Calculated properties

BCdLiO3 (110) (space group No. 2) (4.4 Å thick film) was studied in r²SCAN+D3(BJ), where its ionization potential equals 5.61 eV.